With HSE06, we obtain for a missing N atom next to a S substitutional on N in AlN (charge -1, spin 1/2, about C1 symmetry, nucleus: N with 4 Al at 1.86 to 1.97 Å, 1.97 Å from the atom with the most spin) an isotropic hyperfine parameter A_iso of ¹⁴N of 30.2 MHz, a dipolar hyperfine coupling T of ¹⁴N (A∥ = A_iso + 2T) of 2.43 MHz, a ¹⁴N NQCC of -0.27 MHz, an asymmetry of the EFG tensor of 0.25, a ∫(ρ↑ − ρ↓) dV over the atom's Voronoi cell of 0.061 electrons and a l = 0 projected spin population in the atom's PAW sphere of 0.010 electrons.